{"formula": "CrB3S6", "sg": "P6_3/m", "xc": "r²SCAN", "net moment [μB per atom]": 0.0}
{"formula": "TmIrPtB", "sg": "P3_212", "xc": "PBE", "remark": "4f moments left out", "net moment [μB per atom]": 0.0}
{"formula": "CaMoO3", "sg": "Pnma", "xc": "PBE", "net moment [μB per atom]": 0.0}
{"formula": "heptascandium decachloride", "sg": "Cm", "xc": "r²SCAN", "net moment [μB per atom]": 0.0}
{"formula": "LiTlSnO4", "sg": "Imma", "xc": "r²SCAN", "net moment [μB per atom]": 0.0}
{"formula": "tribarium silicate", "sg": "I4/mcm", "xc": "r²SCAN", "net moment [μB per atom]": 0.0}
{"formula": "CsNdZnTe3", "sg": "Cmcm", "xc": "PBE", "remark": "4f moments left out", "net moment [μB per atom]": 0.0}
{"formula": "MnFeSe2", "sg": "Pccm", "xc": "r²SCAN+rVV10", "net moment [μB per atom]": 0.0}